Computed values

| compound | space group | system | functional | remark | result | expt. |
|---|---|---|---|---|---|---|
| rock-salt LaSe | Fm-3m | (001) surface, 12.2 Å film | GGA-PBE | - | D(E) averaged from about 0.2 eV below to about 0.2 eV above E$_F$ 0.661 states/eV per atom | - |
| MoSeS | P-3m1 | - | r2SCAN+D3(BJ) | - | a 3.234 Å; c 25.36 Å | - |
| zinc-blende ZnO | - | (110) slab, 11.3-Å-thick slab | HSE06@PBE | - | computed direct band gap 2.717 eV | bulk ZnO (zinc blende, F-43m): band gap = 3.27 eV |
| CaCd3 | Pm-3m | (111) surface, 10.5 Å film | GGA-PBEsol | - | surface formation energy 0.57 J m⁻² | - |
| MgO | - | (110) film, about 14 Å thick | DFT-LDA | - | computed direct band gap 2.114 eV | - |
| In$_3$ScO$_6$ | R3 | - | r²SCAN | - | a 5.472 Å; c 14.55 Å; crystallographic density D$_x$ 6.408 g/cm3; nearest-neighbor distance averaged over all atoms 2.109 Å; mean bond length at the In site for 6-fold coordination 2.199 Å | - |
| GaCaGeH | P3m1 | Sn atom occupying a Ga lattice site (Sn$_{Ga}$), 1 in every 9 substituted | GGA-PBEsol | doubtful: it includes the strain energy of another functional's geometry | substitutional energy 1.39 eV | - |
| CuPt-ordered Ga2PAs | R3m | (11-20) surface, 7.8 Å film | GGA-PBEsol | - | nearest-neighbor distance averaged over all atoms 2.359 Å; film thickness (nucleus to nucleus) 6.581 Å; minimum interatomic distance 2.325 Å | - |
| HfW2TiO8 | P2/m | - | SevenNet-0 (machine-learned potential) | doubtful: it relaxed to a cell whose proportions differ from the given one's by over 8% | V/N 12.1 Å^3/atom | - |
| InGa$_2$PAs$_2$ | I$\bar{4}$m2 | (100) slab, 8.1-Å-thick slab | GGA-PBEsol | - | surface formation energy 0.64 J m⁻² | - |
| rock-salt strontium monosulfide | Fm$\bar{3}$m | (001) slab, 8.9-Å-thick slab | GGA-PBEsol | - | E$_{vac}$ − E$_{CBM}$ 2.17 eV | - |
| Nb4CN4 | I4/m | - | GGA-PBE | - | formation enthalpy -0.88 eV atom⁻¹ | - |
| HfGeO4 | I41/a | Cl substituting for O, 1 in 16 | GGA-PBEsol | - | a 4.965 Å; c 10.61 Å; ⟨d$_{NN}$⟩ at the dopant site 2.344 Å; lattice volume change on a per-atom basis 5.835 % | - |
| GeSSe | P21/m | - | vdW-DF-cx | doubtful: it includes the strain energy of another functional's geometry | formation enthalpy -0.26 eV atom⁻¹ | - |
| β-zirconium nitride iodide | - | - | PBE+D3(BJ) | - | electron band mass 0.89 mₑ | - |
| ZnBeO$_2$ | I$\bar{4}$2d | - | GGA-PBEsol | - | computed largest gap near E$_F$ 2.703 eV; computed E$_{gap}$ (HOMO-LUMO) 2.703 eV | - |
| CuAuO | Cmme | Pb atom occupying an Au lattice site (Pb$_{Au}$), 1 in every 8 substituted | DFT-LDA | - | substitutional energy -0.75 eV | - |
| ordered Y$_3$In$_{0.5}$Al$_{0.5}$N$_4$ | C2/m | C atom occupying a N lattice site (C$_{N}$) (site 3 of 4), x_C = 6.25% | GGA-PBEsol | - | total magnetization of the cell 1 μB; highest spin magnetic moment among all atomic sites 0.336 μB | - |
| ordered InP$_{0.25}$As$_{0.25}$Sb$_{0.5}$ | P3m1 | neutral Sb-on-P antisite (Sb$_{P}$), biaxially strained by -0.75% in the (0001) plane (ordered-cell indices), supercell of 32 atoms | HSE03 | - | computed E$_{gap}$ (HOMO-LUMO) 0.000 eV | - |
| ε-FeSi-type nickel monosilicide | - | Ge atom occupying a Si lattice site (Ge$_{Si}$), x_Ge = 12.5% | GGA-PBEsol | - | D(E) averaged from about 0.4 eV below to about 0.4 eV above E$_F$ 0.370 states/eV per atom | - |
| NiPdSi$_4$ | R$\bar{3}$m | neutral Pd-site vacancy (V$_{Pd}$), 24 atoms per supercell, pure elements as reference | PET-OMat-S (machine-learned potential) | doubtful: it relaxed to a cell whose proportions differ from the given one's by over 8% | defect formation enthalpy ΔH$_f$ 1.93 eV | - |
| LiAgF4 | P21/c | (001) surface, 12.1 Å film | HSE06@PBE | - | computed energy gap 2.69 eV | - |
| 4H-copper | P6$_3$/mmc | (0001) slab, 6.2-Å-thick slab | PBEsol+D3(BJ) | doubtful: the k-mesh, or the interpolation on it, may be too coarse | WF 4.90 eV | Cu (Fm-3m): work function = 4.6 eV (typical value) |
| 2H-germanium carbide | - | (10$\bar{1}$0) slab, 11.3-Å-thick slab passivated with hydrogen | PBE+D3(BJ) | - | E$_{vac}$ − E$_{CBM}$ 1.81 eV | - |